monoclinic K₃La₂PrO₆ [C2/m, monoclinic] by r²SCAN → formation energy -2.84 eV per atom
Chevrel-phase TlMo₆S₈ by r²SCAN → nearest neighbours (Mo–S) 2.38 Å, nearest neighbours (Tl–S) 2.91 Å
CuZnF4 [Cmmm] by r2SCAN shifted to the HSE06 gap → refractive index at 589 nm (along a) 1.52, refractive index at 589 nm (along b) 1.57, refractive index at 589 nm (along c) 1.55
monoclinic C₁₃H₁₈O₃ [P2₁, monoclinic] by r2SCAN+rVV10 → volume 8.1 Å³ per atom
NaTlCl4 [I41/a] by r2SCAN+rVV10 → electron mass (in the ab plane) 0.47 m_e, electron mass (along c) 0.67 m_e
orthorhombic C₆H₆AgClO₄ [Cmcm, orthorhombic] by r2SCAN+rVV10 → bulk modulus 23 GPa
monoclinic BiV₅O₁₀ [C2/m, monoclinic] by r2SCAN+U → mean Bader charge (Bi) 1.41 e, mean Bader charge (V) 2.11 e, mean Bader charge (O) -1.20 e
Hf2Cr3Si4 [P21/c] by r²SCAN → mean Bader basin volume (Hf) 13.5 Å³, mean Bader basin volume (Cr) 11.2 Å³, mean Bader basin volume (Si) 16.8 Å³